First-principles data

Calculations on ordered In₀.₅Al₀.₅Sb (space group P2/m) with DFT (r2SCAN) yield a DOS within ~0.2 eV of EF of 0.478 states/eV per atom and a mean Fermi velocity ⟨vF⟩ of 8.365 10⁵ m/s. With optB86b-vdW, we obtain for HfTi₂C (space group P6₃/mmc) a DOS within ~0.2 eV of EF of 0.662 states/eV per atom. Calculations on ordered Sn₀.₄Si₀.₆ (space group Cm) (on the lattice of Ge2Si3) with vdW-DF2 yield a DOS within ~0.2 eV of EF of 0.068 states/eV per atom. Calculations on Ni₂MgSi₂ (space group I4/mmm) with DFT (r2SCAN) yield a DOS within ~0.2 eV of EF of 0.477 states/eV per atom, a Drude plasma energy ħω_p averaged over directions of 5.388 eV, an intraband plasma frequency ωp (E ∥ ab) of 5.331 eV, an intraband plasma frequency ωp (E ∥ c) of 5.501 eV, a mean ρ0 × λ over crystal directions of 10.12 10⁻¹⁶ Ω m² and a ρλ perpendicular to the c-axis of 9.802 10⁻¹⁶ Ω m². With HSE12, we obtain for CaGe₂Zn₂ (space group I4/mmm) (on the lattice of CaCu2Zn2) a DOS within ~0.2 eV of EF of 0.196 states/eV per atom. With hybrid DFT (HSE06), we obtain for Zn₂LaSrSb₂ (space group P-3m1) (on the lattice of SrLaCu2Sb2) a DOS within ~0.2 eV of EF of 0.440 states/eV per atom. Calculations on Rh₂MoMg (space group P4/mmm) with WC yield a DOS within ~0.2 eV of EF of 0.699 states/eV per atom. With DFT (r2SCAN), we obtain for GaAu₂Sc (space group Fm-3m) a DOS within ~0.2 eV of EF of 0.407 states/eV per atom, a mean Fermi velocity ⟨vF⟩ of 7.952 10⁵ m/s, a Drude plasma energy ħω_p averaged over directions of 6.418 eV and a mean ρ0 × λ over crystal directions of 10.50 10⁻¹⁶ Ω m². With DFT (r2SCAN), we obtain for ZrMo2CN2 (space group Imm2) a DOS within ~0.2 eV of EF of 0.399 states/eV per atom, a Drude plasma energy ħω_p averaged over directions of 4.966 eV and a mean ρ0 × λ over crystal directions of 11.03 10⁻¹⁶ Ω m². With WC, we obtain for ZrCu2Al (space group P63/mmc) a DOS within ~0.2 eV of EF of 0.389 states/eV per atom. Calculations on ZnPd₇ (space group Fm-3m) (on the lattice of Au7Zn) with PBEsol+SOC yield a DOS within ~0.2 eV of EF of 1.776 states/eV per atom. With LDA (VWN), we obtain for Pt₃Rh (space group Pm-3m) a DOS within ~0.2 eV of EF of 1.809 states/eV per atom and a mean Fermi velocity ⟨vF⟩ of 3.467 10⁵ m/s. Calculations on Zr₂WHfC₄ (space group Pmmm) (on the lattice of HfWTi2C4) with DFT (PBEsol) yield a DOS within ~0.2 eV of EF of 0.297 states/eV per atom. With PBEsol+SOC, we obtain for RhCu5 (space group P4/mmm) a DOS within ~0.2 eV of EF of 0.652 states/eV per atom. With DFT (PBEsol), we obtain for ZnBa₂Ge (space group Fm-3m) (on the lattice of Ba2ZnSn) a DOS within ~0.2 eV of EF of 0.144 states/eV per atom. With DFT (PBEsol), we obtain for AgLaSi₂ (space group Cmcm) a DOS within ~0.2 eV of EF of 0.271 states/eV per atom. With DFT (LDA), we obtain for FeCrTa₂ (space group Fm-3m) a DOS within ~0.2 eV of EF of 0.544 states/eV per atom and a mean Fermi velocity ⟨vF⟩ of 3.096 10⁵ m/s. Calculations on ordered Zr₁.₅Ti₀.₅N (space group Amm2) with hybrid DFT (HSE06) yield a DOS within ~0.2 eV of EF of 0.376 states/eV per atom. With DFT (PBEsol), we obtain for V₃HfP₂ (space group I4mm) (+1.5% biaxial strain in the (110) plane) a DOS within ~0.2 eV of EF of 0.834 states/eV per atom, an E_strained − E_unstrained of 8.850 meV/atom and a mean in-plane stress (negative in compression) of 6.634 GPa. Calculations on molybdenum diphosphide (space group Cmc2₁) with DFT (PBEsol) yield a DOS within ~0.2 eV of EF of 0.167 states/eV per atom, a Drude plasma energy ħω_p averaged over directions of 2.050 eV and a mean ρ0 × λ over crystal directions of 47.28 10⁻¹⁶ Ω m². With DFT (r2SCAN), we obtain for AlCu₂ (space group Fm-3m) (on the lattice of Au2Al) a DOS within ~0.2 eV of EF of 0.436 states/eV per atom, a mean Fermi velocity ⟨vF⟩ of 10.38 10⁵ m/s, a Drude plasma energy ħω_p averaged over directions of 8.483 eV and a mean ρ0 × λ over crystal directions of 7.496 10⁻¹⁶ Ω m². With DFT (r2SCAN), we obtain for AlIn₃N₃As (space group Cm) a DOS within ~0.2 eV of EF of 0.096 states/eV per atom. With WC, we obtain for ZnRu₂W (space group Fm-3m) (at 7.5 GPa) a DOS within ~0.2 eV of EF of 0.154 states/eV per atom and a mean Fermi velocity ⟨vF⟩ of 5.275 10⁵ m/s. With hybrid DFT (HSE06), we obtain for ScZrRuCo (space group P4mm) (+1.2% biaxial strain in the (100) plane) a DOS within ~0.2 eV of EF of 0.246 states/eV per atom, a mean Fermi velocity ⟨vF⟩ of 5.240 10⁵ m/s, an E_strained − E_unstrained of 1.985 meV/atom and a mean in-plane stress (negative in compression) of 3.278 GPa. With LDA (VWN), we obtain for Cd₃Pt (space group Pmmm) (on the lattice of PtAu3) a DOS within ~0.2 eV of EF of 0.284 states/eV per atom and a mean Fermi velocity ⟨vF⟩ of 10.46 10⁵ m/s. With WC, we obtain for Sn₂CGe (space group Fmm2) a DOS within ~0.2 eV of EF of 0.308 states/eV per atom and a mean Fermi velocity ⟨vF⟩ of 7.576 10⁵ m/s. Calculations on AuCa₃N (space group Pm-3m) with r²SCAN+SOC yield a DOS within ~0.2 eV of EF of 0.420 states/eV per atom. Calculations on InZn₃Eu (space group I4mm) with hybrid DFT (HSE06) yield a DOS within ~0.2 eV of EF of 0.416 states/eV per atom, an electron spin polarization in an energy window around EF of -0.88 % and a largest single-site spin moment (m_max) of 7.015 μB. Calculations on TiYB₄ (space group P6/mmm) with DFT (PBEsol) yield a DOS within ~0.2 eV of EF of 0.259 states/eV per atom, a G_VRH of 213.9 GPa, an isotropic Young's modulus in the Voigt–Reuss–Hill (VRH) scheme of 480.0 GPa, an elastic modulus C11 of 524.4 GPa, an elastic modulus C12 of 41.00 GPa and an elastic modulus C13 of 93.36 GPa. Calculations on ordered In₀.₆Ga₀.₄Bi (space group R3m) with DFT (PBEsol) yield a DOS within ~0.2 eV of EF of 0.128 states/eV per atom. Calculations on Al₂CuCo (space group Imm2) with DFT (r2SCAN) yield a DOS within ~0.2 eV of EF of 0.364 states/eV per atom, a mean Fermi velocity ⟨vF⟩ of 4.456 10⁵ m/s, a G_VRH of 55.80 GPa, an isotropic Young's modulus in the Voigt–Reuss–Hill (VRH) scheme of 150.1 GPa, a Poisson's ratio (Hill) of 0.345 and a longitudinal wave velocity of the polycrystalline aggregate of 6.261 km/s. With DFT (r2SCAN), we obtain for Au₂YMg (space group P6₃/mmc) a DOS within ~0.2 eV of EF of 0.615 states/eV per atom.